Simulation summary

According to r2SCAN+rVV10, the (0001) surface of GaN, three quarters of its topmost gallium atoms capped by OH and the remainder by H₂O, after exchanging 5.7 OH per square nanometer for bromine (surface area of 1.05 nm² per cell) (remark: a rebuilt layer, which a real surface needn't reach; the polar slab has an unscreened field; the starting surface has a lower form) has a ⟨q_Bader⟩ before modification, surface Ga sites taking up 1 added Br of 1.74 e, a mean atoms-in-molecules (AIM) Bader charge after the modification for surface Ga having 1 added Br in its coordination shell of 1.61 e, a starting mean length of the surviving Ga–N back bonds at surface Ga to which 1 added Br will be bonded of 1.937 angstrom and an average backbond length to N after the modification for surface Ga bound to 1 of the added Br (intact backbonds only) of 1.944 angstrom.

At the r2SCAN+rVV10 level, N/Ni(100) with 12.5 N atoms nm⁻² adsorbed on the originally clean surface (surface area of 0.96 nm² per cell) (remark: a lower structure may exist; a rebuilt layer, which a real surface needn't reach; its electronic state is in doubt; the slab may be too thin) shows a ⟨q_Bader⟩ before modification, surface Ni sites taking up 1 added N of 0.00 e, a mean atoms-in-molecules (AIM) Bader charge after the modification for surface Ni having 1 added N in its coordination shell of 0.18 e, an average backbond length to Ni before the modification for surface Ni bound to 1 of the added N (intact backbonds only) of 2.450 angstrom and an avg. Ni-Ni back bond length, modified surface, intact bonds, surface Ni with 1 added N of 2.529 angstrom.

According to r2SCAN+rVV10, H/Cu(100) with 11.8 H atoms nm⁻² adsorbed on the originally clean surface (surface area of 1.01 nm² per cell) has a ⟨q_Bader⟩ before modification, surface Cu sites taking up 2 added H of -0.02 e, a mean atoms-in-molecules (AIM) Bader charge after the modification for surface Cu having 2 added H in its coordination shell of 0.20 e, an average backbond length to Cu before the modification for surface Cu bound to 2 of the added H (intact backbonds only) of 2.499 angstrom and an avg. Cu-Cu back bond length, modified surface, intact bonds, surface Cu with 2 added H of 2.588 angstrom.

According to r2SCAN+rVV10, initially bare Mo(110), after adsorbing 3.6 Cl per nm² (0.84 nm² cell) has a ⟨q_Bader⟩ before modification, surface Mo sites taking up 1 added Cl of -0.07 e, a mean atoms-in-molecules (AIM) Bader charge after the modification for surface Mo having 1 added Cl in its coordination shell of 0.13 e, an average backbond length to Mo before the modification for surface Mo bound to 1 of the added Cl (intact backbonds only) of 2.695 angstrom and an avg. Mo-Mo back bond length, modified surface, intact bonds, surface Mo with 1 added Cl of 2.711 angstrom.

According to r2SCAN+rVV10, AlN(0001) with 8.0 × 10¹⁴ HF/cm² adsorbed on an initial termination of 75% Al–NH₂ and 25% Al–NH₃ (surface area of 1.00 nm² per cell) (remark: the polar slab has an unscreened field) has a ⟨q_Bader⟩ before modification, surface Al sites taking up 1 added F of 2.50 e, a mean atoms-in-molecules (AIM) Bader charge after the modification for surface Al having 1 added F in its coordination shell of 2.53 e, a starting mean length of the surviving Al–N back bonds at surface Al to which 1 added F will be bonded of 1.894 angstrom and an average backbond length to N after the modification for surface Al bound to 1 of the added F (intact backbonds only) of 1.888 angstrom.

At the r2SCAN+rVV10 level, hydroxylated m-HfO₂(-111) with singly coordinated and bridging OH at 2.3 and 2.3 per nm² respectively, after HCl adsorption of 6.1 per nm² (surface area of 1.31 nm² per cell) shows a ⟨q_Bader⟩ before modification, surface O sites taking up 1 added H of -1.31 e, a mean atoms-in-molecules (AIM) Bader charge after the modification for surface O having 1 added H in its coordination shell of -1.31 e, a starting mean length of the surviving O–Hf back bonds at surface O to which 1 added H will be bonded of 2.152 angstrom and an average backbond length to Hf after the modification for surface O bound to 1 of the added H (intact backbonds only) of 2.246 angstrom.

At the r2SCAN+rVV10 level, H/Al(110) with 4.4 H atoms nm⁻² adsorbed on the originally clean surface (surface area of 0.90 nm² per cell) (remark: a rebuilt layer, which a real surface needn't reach) shows a ⟨q_Bader⟩ before modification, surface Al sites taking up 1 added H of -0.07 e, a mean atoms-in-molecules (AIM) Bader charge after the modification for surface Al having 1 added H in its coordination shell of 0.54 e, an average backbond length to Al before the modification for surface Al bound to 1 of the added H (intact backbonds only) of 2.789 angstrom and an avg. Al-Al back bond length, modified surface, intact bonds, surface Al with 1 added H of 2.817 angstrom.

At the r2SCAN+rVV10 level, a rearranged form of amorphous SiO2 with F, after adsorbing 2.8 HF per nm² (1.45 nm² cell) (remark: a rebuilt layer, which a real surface needn't reach; one patch of a glass that a learned potential made) shows a ⟨q_Bader⟩ before modification, surface Si sites taking up 1 added F of 3.37 e, a mean atoms-in-molecules (AIM) Bader charge after the modification for surface Si having 1 added F in its coordination shell of 3.38 e, a starting mean length of the surviving Si–O back bonds at surface Si to which 1 added F will be bonded of 1.613 angstrom and an average backbond length to O after the modification for surface Si bound to 1 of the added F (intact backbonds only) of 1.601 angstrom.

At the r2SCAN+rVV10 level, TiO₂(101) (anatase, initially bare) after HF adsorption to a surface coverage of 1.7 per square nanometer (surface area of 1.16 nm² per cell) shows a ⟨q_Bader⟩ before modification, surface O sites taking up 1 added H of -1.04 e, a mean atoms-in-molecules (AIM) Bader charge after the modification for surface O having 1 added H in its coordination shell of -1.22 e, a starting mean length of the surviving O–Ti back bonds at surface O to which 1 added H will be bonded of 1.829 angstrom and an average backbond length to Ti after the modification for surface O bound to 1 of the added H (intact backbonds only) of 1.994 angstrom.

According to r2SCAN+rVV10, Si(100)-(2×1), with one H on each dimer atom, after adsorbing 0.8 HCl per nm² (1.18 nm² cell) (remark: a rebuilt layer, which a real surface needn't reach) has a ⟨q_Bader⟩ before modification, surface Si sites taking up 1 added Cl of 0.68 e, a mean atoms-in-molecules (AIM) Bader charge after the modification for surface Si having 1 added Cl in its coordination shell of 0.61 e, an average backbond length to Si before the modification for surface Si bound to 1 of the added Cl (intact backbonds only) of 2.373 angstrom and an avg. Si-Si back bond length, modified surface, intact bonds, surface Si with 1 added Cl of 2.377 angstrom.

According to r2SCAN+rVV10, HF-modified α-Al₂O₃(0001) (7.3 molecules/nm² adsorbed on the bare surface) (surface area of 1.37 nm² per cell) (remark: a rebuilt layer, which a real surface needn't reach) has a ⟨q_Bader⟩ before modification, surface O sites taking up 1 added H of -1.71 e, a mean atoms-in-molecules (AIM) Bader charge after the modification for surface O having 1 added H in its coordination shell of -1.51 e, a starting mean length of the surviving O–Al back bonds at surface O to which 1 added H will be bonded of 1.812 angstrom and an average backbond length to Al after the modification for surface O bound to 1 of the added H (intact backbonds only) of 1.934 angstrom.

According to r2SCAN+rVV10, the RuAl(110) surface carrying 4.0 adsorbed fluorine atoms per nm², with no adsorbates beforehand (surface area of 1.00 nm² per cell) (remark: a rebuilt layer, which a real surface needn't reach; r2SCAN+rVV10's magnetism here may be an artefact) has a mean Bader charge before the modification, lifted surface Al bonded to 4 F of the added atoms of 1.72 e and a ⟨q_Bader⟩ after modification, lifted surface Al bonded to 4 added F of 2.62 e.

At the r2SCAN+rVV10 level, HCl-modified wurtzite ZnO(10-10) (1.5 molecules/nm² adsorbed on the clean surface) (surface area of 1.34 nm² per cell) shows a ⟨q_Bader⟩ before modification, surface O sites taking up 1 added H of -1.24 e, a mean atoms-in-molecules (AIM) Bader charge after the modification for surface O having 1 added H in its coordination shell of -1.27 e, a starting mean length of the surviving O–Zn back bonds at surface O to which 1 added H will be bonded of 1.885 angstrom and an average backbond length to Zn after the modification for surface O bound to 1 of the added H (intact backbonds only) of 2.009 angstrom.

According to r2SCAN+rVV10, initially bare m-ZrO₂(-111) after substitution of 0.8 O/nm² by 2 Br per O removed (surface area of 1.33 nm² per cell) has a ⟨q_Bader⟩ before modification, surface Zr sites taking up 1 added Br of 2.65 e, a mean atoms-in-molecules (AIM) Bader charge after the modification for surface Zr having 1 added Br in its coordination shell of 2.62 e, a starting mean length of the surviving Zr–O back bonds at surface Zr to which 1 added Br will be bonded of 2.169 angstrom and an average backbond length to O after the modification for surface Zr bound to 1 of the added Br (intact backbonds only) of 2.154 angstrom.

At the r2SCAN+rVV10 level, Cl/Pt(111) with 3.7 Cl atoms nm⁻² adsorbed on the originally clean surface (surface area of 0.80 nm² per cell) (remark: r2SCAN+rVV10's magnetism here may be an artefact) shows a ⟨q_Bader⟩ before modification, surface Pt sites taking up 1 added Cl of -0.05 e, a mean atoms-in-molecules (AIM) Bader charge after the modification for surface Pt having 1 added Cl in its coordination shell of 0.11 e, an average backbond length to Pt before the modification for surface Pt bound to 1 of the added Cl (intact backbonds only) of 2.782 angstrom and an avg. Pt-Pt back bond length, modified surface, intact bonds, surface Pt with 1 added Cl of 2.797 angstrom.

According to r2SCAN+rVV10, initially bare a-InGaZnO₄ with 7.7 HCl adsorbed per nm² (surface area of 1.16 nm² per cell) (remark: a rebuilt layer, which a real surface needn't reach; one patch of a glass that a learned potential made) has a mean Bader charge before the modification, lifted surface O bonded to 1 H of the added atoms of -1.25 e, a ⟨q_Bader⟩ after modification, lifted surface O bonded to 1 added H of -1.24 e, a mean bond length before surface treatment for the retained back bonds to zinc of a lifted surface oxygen atom binding 1 added H of 1.895 angstrom and a mean d(O–Zn) of intact back bonds after modification (lifted surface O bearing 1 added H) of 1.931 angstrom.

At the r2SCAN+rVV10 level, the otherwise clean (10-10) surface of β-Si₃N₄ at an adsorbed HCl coverage of 3.0 nm⁻² (surface area of 1.32 nm² per cell) (remark: a rebuilt layer, which a real surface needn't reach) shows a ⟨q_Bader⟩ before modification, surface N sites taking up 1 added H of -2.28 e, a mean atoms-in-molecules (AIM) Bader charge after the modification for surface N having 1 added H in its coordination shell of -2.03 e, a starting mean length of the surviving N–Si back bonds at surface N to which 1 added H will be bonded of 1.614 angstrom and an average backbond length to Si after the modification for surface N bound to 1 of the added H (intact backbonds only) of 1.699 angstrom.

According to r2SCAN+rVV10, HBr/β-Ga₂O₃(010) (reconstructed, initially bare, HBr coverage 0.7 nm⁻²) (surface area of 1.37 nm² per cell) has a ⟨q_Bader⟩ before modification, surface O sites taking up 1 added H of -1.21 e, a mean atoms-in-molecules (AIM) Bader charge after the modification for surface O having 1 added H in its coordination shell of -1.27 e, a starting mean length of the surviving O–Ga back bonds at surface O to which 1 added H will be bonded of 1.825 angstrom and an average backbond length to Ga after the modification for surface O bound to 1 of the added H (intact backbonds only) of 1.937 angstrom.

At the r2SCAN+rVV10 level, fluorinated bixbyite In2O3(111), with 3.4 bridging F per nm², after adsorbing 0.6 HF per nm² (1.78 nm² cell) shows a ⟨q_Bader⟩ before modification, surface O sites taking up 1 added H of -1.24 e, a mean atoms-in-molecules (AIM) Bader charge after the modification for surface O having 1 added H in its coordination shell of -1.24 e, a starting mean length of the surviving O–In back bonds at surface O to which 1 added H will be bonded of 2.128 angstrom and an average backbond length to In after the modification for surface O bound to 1 of the added H (intact backbonds only) of 2.323 angstrom.

According to r2SCAN+rVV10, the initially clean (100) surface of TiN after 5.6 N per nm² have each been replaced by 2 O (surface area of 0.71 nm² per cell) (remark: a rebuilt layer, which a real surface needn't reach) has a mean Bader charge before the modification, lifted surface Ti bonded to 4 O of the added atoms of 1.84 e and a ⟨q_Bader⟩ after modification, lifted surface Ti bonded to 4 added O of 2.21 e.

At the r2SCAN+rVV10 level, H/Pd(111) with 7.6 H atoms nm⁻² adsorbed on the originally clean surface (surface area of 0.79 nm² per cell) (remark: its electronic state is in doubt; r2SCAN+rVV10's magnetism here may be an artefact) shows a ⟨q_Bader⟩ before modification, surface Pd sites taking up 1 added H of -0.04 e, a mean atoms-in-molecules (AIM) Bader charge after the modification for surface Pd having 1 added H in its coordination shell of 0.01 e, an average backbond length to Pd before the modification for surface Pd bound to 1 of the added H (intact backbonds only) of 2.754 angstrom and an avg. Pd-Pd back bond length, modified surface, intact bonds, surface Pd with 1 added H of 2.751 angstrom.

According to r2SCAN+rVV10, Si₀.₅Ge₀.₅(100)-2×1 with one H per dimer atom, post-replacement of 6.5 H/nm² with F (surface area of 1.23 nm² per cell) (remark: a rebuilt layer, which a real surface needn't reach; one random arrangement of the alloy) has a mean Bader charge before the modification, lifted surface Si bonded to 3 F of the added atoms of 0.96 e and a ⟨q_Bader⟩ after modification, lifted surface Si bonded to 3 added F of 2.65 e.

According to r2SCAN+rVV10, initially bare InP(110), after adsorbing 8.2 HBr per nm² (1.47 nm² cell) (remark: a rebuilt layer, which a real surface needn't reach) has a mean Bader charge before the modification, lifted surface In bonded to 3 Br of the added atoms of 0.87 e, a ⟨q_Bader⟩ after modification, lifted surface In bonded to 3 added Br of 1.28 e, a mean bond length before surface treatment for the retained back bonds to phosphorus of a lifted surface indium atom binding 3 added Br of 2.509 angstrom and a mean d(In–P) of intact back bonds after modification (lifted surface In bearing 3 added Br) of 2.479 angstrom.